Computed values

Q: What does PBEsol give for Au6Ag5 [Immm, No. 71]?
A: The average volume per atom is 17.7 Å3/atom.

Q: What does DD-RSH-CAM give for MoH3F3 [R3m, No. 160] (at 4 GPa)?
A: The theoretical lowest direct bandgap is 6.202 eV.

Q: What does rVV10 give for C10H7N3 [P-1] (remark: doubtful: the cell isn't fully relaxed)?
A: The ΔE_f is -0.06 eV atom⁻¹.

Q: What does PBEsol give for SrRu2Ga5 [Immm]?
A: The theoretical band gap is 0.00 eV.

Q: What does r2SCAN give for Al3B2Sb5 [I-4m2, No. 119] ((001) in-plane biaxial strain of -1.5%)?
A: The energy relative to the unstrained structure is 4.215 meV atom⁻¹ and the mean biaxial stress (tension positive) is -1.864 GPa.

Task: estimate the HISS result for CoCu3Al3 [R3m].
Answer: theoretical band gap 0.00 eV

Task: estimate the PBEsol result for SrLi6F8 [R-3].
Answer: average volume per atom 10.6 Å3/atom

Task: estimate the MGGAC result for Pt4NiHg [P4/mmm, No. 123] (lattice parameters set to Pt4NiZn values).
Answer: magnetic moment per atom 0.29 μB/atom

Q: What does Stillinger-Weber (force field) give for ordered Hg0.4Cd0.6Se [R3m, No. 160]?
A: The average volume per atom is 27.9 Å3/atom.

Q: What does r2SCAN give for In5SnSb2AsTe [P1] (+2% biaxial strain in the (001) plane)?
A: The longest Sb–neighbour distance in the first coordination sphere is 2.893 Å and the strain perpendicular to the (001) plane is -1.784 %.

Task: estimate the PBEsol result for Pd6AuCu [P4/mmm, No. 123] (+2.4% strain applied along the [001] axis).
Answer: average volume per atom 14.5 Å3/atom

Task: estimate the evGW0@r2SCAN result for HfIn2F8 [C2/m, No. 12].
Answer: theoretical lowest direct bandgap 6.680 eV

Q: What does r2SCAN give for MoTiGaC [P-3m1]?
A: The mass per unit volume is 7.001 g/cm3, the mean nearest-neighbour distance is 2.271 Å, the a-axis length is 3.062 Å, the length of lattice vector c is 13.18 Å and the average Ti-site bond length (3 nearest neighbors) is 2.107 Å.

Task: estimate the r2SCAN+D3(BJ) result for In3BN2Sb2 [Pm].
Answer: mass per unit volume 6.312 g/cm3, mean nearest-neighbour distance 2.183 Å, a-axis length 5.497 Å, cell length b 2.924 Å, length of lattice vector c 10.30 Å and β (conventional cell) 95.33 degrees

Q: What does BEEF-vdW give for RuSiO4 [Cmmm, No. 65]?
A: The Debye temperature (elastic) is 744.1 K.

Q: What does r2SCAN+D3(BJ) give for ordered VS0.8Se1.2 [P3m1, No. 156] (-2.4% strain applied along the [1-100] axis)?
A: The electronic DOS in a window of about ±0.4 eV centered on the Fermi energy is 0.620 states/eV per atom, the energy relative to the unstrained structure is 5.281 meV atom⁻¹ and the uniaxial tensile stress (negative in compression) is -3.858 GPa.